| crystal | symmetry | system | theory | remark | result |
|---|---|---|---|---|---|
| bimolecular gas-phase insertion step SiF<sub>2</sub> + Sn(CH<sub>3</sub>)<sub>4</sub> → Sn(SiF<sub>2</sub>CH<sub>3</sub>)(CH<sub>3</sub>)<sub>3</sub> | - | - | ωB97X-D3(BJ) | - | entropy of activation at 298 K and 1 bar (singlet pathway, from separated reactants) -166.3 J/(mol K); zero-point vibrational energy contribution to the enthalpy of activation from separated reactants along the singlet path 4.8 kJ/mol |
| gaseous Zr(MeCp)(OMe) | - | name: methoxo(methylcyclopentadienyl)zirconium | binary-encounter-Bethe (BEB) theory on G0W0 levels//ωB97X-D3(BJ) | not checked against measurements | total electron-impact ionization cross section Q<sub>ion</sub>(8 eV) 1.14 Å²; total electron-impact ionization cross section Q<sub>ion</sub>(10 eV) 2.48 Å²; total electron-impact ionization cross section Q<sub>ion</sub>(12 eV) 4.18 Å²; total electron-impact ionization cross section Q<sub>ion</sub>(15 eV) 7.10 Å²; total electron-impact ionization cross section Q<sub>ion</sub>(20 eV) 12.6 Å²; total electron-impact ionization cross section Q<sub>ion</sub>(30 eV) 20.0 Å² |
| P substituting for Ge near the interface between GeO<sub>2</sub> and Ge(001) | - | 3.6 angstroms inside the germanium from interface 1 | HISS | one site in one model; the same calculation in HSE06 missed its lab check | +1/-1 CTL with respect to the VBM of Ge 0.80 eV |
| amorphous Al2O3 between TiN(001) electrodes with 5.2 more O per nm² | - | Al atom (bonded to 4 O at 1.70 to 1.79 Å; bonded to the added O; 2.8 Å into the amorphous Al2O3 from the electrode's outer plane) at interstitial O (1.7 Å into the amorphous Al2O3 from the electrode's outer plane) in a stack | PBEsol ΔSCF on r2SCAN geometries | atoms' shifts narrowly missed their lab check; one small model of the interface; the stack has a lower, rebuilt form; includes a wider rearrangement of the stack; atoms move off their sites; the oxide's binding energies are probably too high | Fermi-level-referenced Al 2p binding energy (calibrated with one measured line) 73.42 eV |
| diamond (C) | - | substitutional O dopant adjacent to a substitutional Mg dopant, charge +2, spin 1, about C3v symmetry, nucleus: C with 4 C at 1.52 to 1.55 Å, 2.32 Å from the atom with the most spin, mean of 3 alike | PBEsol on HSE06 geometries | - | ¹³C Fermi contact term a 10.1 MHz; dipolar part of the ¹³C hyperfine interaction, (A∥ − A<sub>iso</sub>)/2 2.46 MHz; Voronoi atomic spin population ρ 0.036 electrons |
| vapor-phase protonolysis of Nb(N(CH<sub>3</sub>)<sub>2</sub>)5 with N<sub>2</sub>H<sub>4</sub>, yielding Nb(N(CH<sub>3</sub>)<sub>2</sub>)4(NH<sub>2</sub>NH) + HN(CH<sub>3</sub>)<sub>2</sub> | - | - | ωB97M-V//ωB97X-D3(BJ) | - | Eckart tunnelling correction κ for the highest-energy TS at 100 °C 3.5; Eckart tunnelling correction κ for the highest-energy TS at 200 °C 2.1; Eckart tunnelling correction κ for the highest-energy TS at 300 °C 1.7; Eckart tunnelling correction κ for the highest-energy TS at 400 °C 1.5 |
| amorphous indium-gallium oxide (2:1 In:Ga) | - | O atom (bonded to 3 In and 1 Ga; to 3 In without the defect; 3.28 Å from the defect) at an O vacancy holding two H (charge +2; as one H on metal and a hydroxyl; the missing O was bonded to 1 In and 2 Ga; nearest metals Ga at 1.8 Å, Ga at 2.0 Å, In at 2.6 Å, In at 3.3 Å and In at 3.3 Å) | r2SCAN | such values missed their lab check; a learned potential made the glass; includes a lasting rearrangement of the glass | ¹⁷O quadrupolar coupling constant C_Q 3.11 MHz; EFG tensor asymmetry 0.80 |
| ZnTe | F-43m, no. 216 | under (111)[1-10] shear, all other stress components relaxed | RPBE | - | Cauchy shear stress τ under 42% shear deformation 3.65 GPa |
| zinc-blende InP | F-43m | In on P's site, charge +2, spin 1, about C3v symmetry, nucleus: P with 4 In at 2.54 to 2.55 Å, 8.39 Å from the atom with the most spin, mean of 6 alike | HSE06 | the ground state is unsure; the isotropic part lacks core polarization | smallest-magnitude principal value of the ³¹P hyperfine tensor 6.95 MHz; ³¹P principal hyperfine coupling constant (intermediate in magnitude) 7.04 MHz; largest-magnitude eigenvalue of A(³¹P) 14.2 MHz |
| Ag interstitial in a-Zr<sub>2</sub>Al<sub>2</sub>O<sub>7</sub> | - | q = +1, mean over supercells | RPA on r2SCAN's orbitals | not checked against measurements; a learned potential made the glass; from 1 of 2 cells | change from r2SCAN in the barrier to migrate 10 Å from the lowest site 0.04 eV |
| reaction Ni(Cp)* + H* → Ni* + CpH* on Al-terminated NiAl(100) | - | - | RPBE//rev-vdW-DF2 | this method puts whole depositions too far uphill | Δ<sub>r</sub>E for separately adsorbed species 0.24 eV |
| rutile GeO<sub>2</sub> | - | Si replacing Ge adjacent to Ga replacing Ge, charge +1, spin 1, about Cs symmetry, nucleus: O with 1 Si at 1.85 Å, 1 Ge at 2.07 Å and 1 Ga at 2.10 Å, 3.09 Å from the atom with the most spin | HSE06 | - | net p-electron spin within the atom's projector augmented-wave sphere 0.662 electrons |
| Pd<sub>2</sub>Si | P-62m, no. 189 | C bound to the Si vacancy, the lowest of the inequivalent Si sites, C coordinated by 6 Pd, vacancy formation included, C referenced to diamond, removed Si to the pure element | r2SCAN | not checked against measurements | heat of solution without zero-point correction 4.23 eV |
| Ta(N(CH3)2) adsorbed on Al-terminated Al3Ta(110) precovered with 17.2 Al per nm² | - | in-plane cell area 1.4 nm² | rev-vdW-DF2 | the surface itself rearranges; an adsorbed state may be short-lived | net Bader charge of the adsorbate -0.36 e; adsorption-induced work function change -0.45 eV; maximum harmonic vibrational wavenumber of the adsorbate 3015 1/cm |
| RhSi | Pnma, no. 62 | free-standing wire, 0.84 nm across and running along [001],, 26 atoms per unit cell, composition Rh<sub>13</sub>Si<sub>13</sub> | r2SCAN | partly reconstructed from the ideal cut | density of states at the Fermi level 0.767 states/(eV atom) |
| amorphous gallium-zinc oxide (1:5 Ga:Zn) | - | O atom (bonded to 1 Ga and 3 Zn at 1.92 to 2.26 Å), defect-free, melt-quenched sample 6 | LAK on r2SCAN geometries | such values missed their lab check; a learned potential made the glass | ¹⁷O quadrupolar coupling constant C_Q 5.35 MHz |
| rutile SnO2 | P42/mnm | Zn on Sn's site, charge +1, spin 3/2, about Cs symmetry, nucleus: O with 2 Sn at 2.18 to 2.19 Å and 1 Zn at 2.28 Å, 2.88 Å from the atom with the most spin | HSE06 | a lower, rearranged state exists | smallest-magnitude principal value of the ¹⁷O hyperfine tensor 27.4 MHz; principal component of A(¹⁷O) with the second-largest magnitude 27.5 MHz; oxygen-17 hyperfine interaction tensor eigenvalue farthest from zero -104 MHz; core-polarization contribution to the ¹⁷O isotropic hyperfine coupling constant 39.0 MHz |
| AlN (P63mc) with O on 2.78% of the N sites (1.3×10²¹ cm⁻³) | - | periodic array of neutral dopants, at the undoped r2SCAN lattice, no spin-orbit coupling | r2SCAN | the same calculation in HSE06 missed its lab check; the sampled k-points may miss some valleys | blue shift of the absorption edge of the undoped host at the same electron concentration in jellium 0.934 eV; optical effective mass for the same electron doping modelled by a uniform neutralising background instead of dopants 0.496 m0; Drude plasma frequency of the pristine host with the same electron concentration and a uniform compensating background 1.93 eV |
| homogeneous gas reaction Si(OCH<sub>3</sub>)<sub>4</sub> + CH<sub>3</sub> → Si(OCH<sub>2</sub>)(OCH<sub>3</sub>)<sub>3</sub> + CH<sub>4</sub> (abstraction route) | - | - | PBE0-D3(BJ)//ωB97X-D3(BJ) | - | Δ<sub>r</sub>H(298 K) -36.0 kJ/mol |
| second saddle point along the reaction path for Ti–O bond rupture by HF in water-solvated Ti(OH)<sub>3</sub>-OTi(OH)<sub>3</sub> (cluster model for TiO<sub>2</sub>) | - | 4 further explicit waters, etchant at 1 mol/L, a path on which the metal first binds the new group; at this point: Ti-O breaks | B3LYP-D4/C-PCM | - | Ti(central)–O(leaving) bond length 2.892 Å; imaginary-mode frequency ν<sub>i</sub> (magnitude) 60 1/cm |
| corundum (Al<sub>2</sub>O<sub>3</sub>) | - | O vacancy adjacent to F replacing O, total magnetic moment 0 μB for q = +3 and 1 μB for q = +2, metastable configuration at q = +2 | r2SCAN | the pair isn't bound at some charges; this method missed its lab check | (+2/+3) defect level above the top of the valence band 2.83 eV; (+2/+3) defect level below the bottom of the conduction band 4.32 eV |
| bare Ta(110) facet | - | reaction F* + SiF3* → SiF4 (ligand's removal by a reducing agent's fragment; following SiF4 → SiF3* + F*; the grafted Si is bonded to three Ta of the surface), A = 1.23 nm² per surface cell | rev-vdW-DF2//r2SCAN+rVV10 | not checked against measurements; its electronic state is in doubt | forward activation energy 0.93 eV |
| non-crystalline Nb<sub>2</sub>O<sub>5</sub> | - | reaction Nb-O + H2 → Nb-H + H-O of one molecule with one Nb-O bond, attack on Nb bonded to 6 O, cleaving one typical 2 Å bond to O that bridges 2 Nb at 163° | r2SCAN+rVV10 | a learned potential made the glass | zero-point shift in the energy of the molecular precursor state at the bond (free gas and empty glass as reference) 0.16 eV |
| Ti<sub>2</sub>CN | I4<sub>1</sub>/amd, no. 141 | K replacing Ti, atomically ordered alloy | r2SCAN | - | Bader charge on K 0.57 e; μ(K) 0 μ_B; relaxation volume 11.1 Å^3; shortest potassium-nitrogen distance 2.29 Å; shortest potassium-carbon distance 2.32 Å |